DFT results

rhombohedral BaSrOsRhO6 (space group R3) by MACE-MPA-0 (machine-learned potential) -> ΔHf -1.81 eV/atom
Th3P4-type La3Te4, S-on-Te substitution, 1 out of 16 by r2SCAN+SOC (remark: doubtful: it includes the strain energy of another functional's geometry) -> energy of substitution -0.67 eV
infinite-layer CaCuO2, Cl-on-O substitution, 1 out of 16 by SevenNet-l3i5 (machine-learned potential) -> energy of substitution 1.83 eV
triclinic HfZr2MoC4 (space group P-1) by HSE06 -> near-Fermi-level density of states (DOS, window half-width ≈ 0.4 eV) 0.264 states/eV per atom
hexagonal ordered GaTe0.5Se0.5 (space group P6_3mc), isolated sheet, 1L nanosheet by HSE06+D3 -> cleaving energy 0.19 J m⁻²
LaSc2Ga2 (space group I4/mmm), Nb substituting for Sc, 1 in 10 by HSE06 -> near-Fermi-level density of states (DOS, window half-width ≈ 0.4 eV) 0.624 states/eV per atom
tetragonal HfTiCu (space group P4/mmm) by PET-MAD-S 1.6 (machine-learned potential) -> ΔHf -0.11 eV/atom
orthorhombic ordered In0.375Ga0.375Al0.25P (space group Pmm2), neutral Al on the In site (site 2 of 2), 64-atom cell, μi = μi(pure element) by PET-MAD-S 1.6 (machine-learned potential) -> E_f -0.83 eV
MgZrAl (space group P-62m) by r2SCAN -> near-Fermi-level density of states (DOS, window half-width ≈ 0.2 eV) 0.489 states/eV per atom
tetragonal PtNi8(101) surface (space group I4/mmm), 12.8 Å slab by MEAM (force field) -> E_surf 1.84 J m⁻²
rhombohedral BaTiH4(11-20) surface (space group R-3m), 8.6 Å slab by r2SCAN -> geometric slab thickness excluding atomic radii 7.952 Å, minimum nearest-neighbour distance 1.859 Å
TaNb6Co6 (space group R-3m) by PBEsol -> atomic volume 13.9 A^3/atom
FeCoPd2 (space group I4/mmm), (100) surface, 7.5 Å film by r2SCAN -> near-Fermi-level density of states (DOS, window half-width ≈ 0.2 eV) 0.742 states/eV per atom, spin polarization near the Fermi level -66.79 %, max. atomic spin moment ms 3.365 μ_B
MgVO3 (space group Cmcm), Mo substituting for V, 1 in 6 by PBEsol -> total spin moment per cell 5 μ_B, max. atomic spin moment ms 0.761 μ_B
monoclinic Ba2CdB2O6(100) surface (space group C2/m), 12.7 Å slab by r2SCAN+D3(BJ)+SOC -> E_surf 0.97 J m⁻²
rhombohedral Nb4VSn2(10-11) surface (space group R-3m), 8.0 Å slab by HSE06 -> calculated bandgap energy 0.00 eV
tetragonal manganese mononitride, Cd-on-Mn substitution, 1 out of 16 by r2SCAN+rVV10 -> near-Fermi-level density of states (DOS, window half-width ≈ 0.4 eV) 0.275 states/eV per atom, spin polarization near the Fermi level 3.55 %, total spin moment per cell 4.55 μ_B, max. atomic spin moment ms 3.538 μ_B
Ag2SnSiTe4 (space group Fmm2), Cu substituting for Sn, 1 in 4 by PBEsol (remark: doubtful) -> energy of substitution 0.51 eV
monoclinic In2AlPSbAs (space group Pm) by HSE06 -> strong-absorption onset (α = 10 μm⁻¹) 2.200 eV, 589 nm reflectivity 34.40 %, n(589 nm) 3.799, k (589 nm) 0.366, n(193 nm) 1.223, k (193 nm) 2.553
monoclinic Y2C3N6 (space group C2/m) by PBEsol -> Voigt–Reuss–Hill shear modulus 45.36 GPa, E_VRH 119.5 GPa, polycrystalline Poisson's ratio ν (Hill average) 0.317
monoclinic Ba2LaHfO6 (space group C2/m) by optB88-vdW -> near-Fermi-level density of states (DOS, window half-width ≈ 0.4 eV) 0.915 states/eV per atom
monoclinic Ti4GaGe7 (space group C2), neutral vacancy on the Ti sublattice (next to 10 Ge), 48-atom cell, μi = μi(pure element) by PBEsol -> E_f 2.83 eV
monoclinic FeCo2 (space group C2/m) by HSEsol -> near-Fermi-level density of states (DOS, window half-width ≈ 0.2 eV) 0.339 states/eV per atom, spin polarization near the Fermi level -31.83 %, max. atomic spin moment ms 3.130 μ_B
monoclinic ordered ScSbSe1.5Te1.5 (space group Cm), isolated sheet, number of layers: 3 by rVV10 -> cleaving energy 0.52 J m⁻²
Sn4Si3Ge (space group P3m1) by GFN1-xTB (tight binding) -> atomic volume 27.5 A^3/atom
Mg14AgIn (space group P4/mmm), neutral Mg vacancy (site 4 of 5), 32-atom cell, from the pure elements by r2SCAN+SOC (remark: doubtful: it includes the strain energy of another functional's geometry) -> E_f 1.04 eV
Ni2Cu3Al3 (space group P-62m), neutral C interstitial, 24-atom cell by r2SCAN+rVV10 -> near-Fermi-level density of states (DOS, window half-width ≈ 0.4 eV) 0.343 states/eV per atom
monoclinic ordered CuAl0.5Ga0.5Se0.5Te1.5 (space group Cm) by PBEsol -> ΔHf -0.29 eV/atom
rhombohedral V2Mn3Ru3 (space group R3m), neutral vacancy on the Mn sublattice (next to 3 Mn, 5 Ru and 6 V), 32-atom supercell by r2SCAN+rVV10 (remark: doubtful) -> near-Fermi-level density of states (DOS, window half-width ≈ 0.4 eV) 0.787 states/eV per atom, spin polarization near the Fermi level 9.96 %, total spin moment per cell 39.95 μ_B, max. atomic spin moment ms 3.802 μ_B
monoclinic molybdenum diarsenide (MoAs2) (space group C2/m), (010) facet, 8.2 Å slab by PET-OMat-S (machine-learned potential) -> E_surf 1.29 J m⁻²
tetragonal LaPdAgSn2 (space group P4/nmm) by PBEsol -> near-Fermi-level density of states (DOS, window half-width ≈ 0.4 eV) 0.429 states/eV per atom
BaCaSn, film, in (001) orientation,, thickness of about 10 Å, with substitution of the outermost Ba by Mg by PBEsol -> CBM depth below vacuum 3.15 eV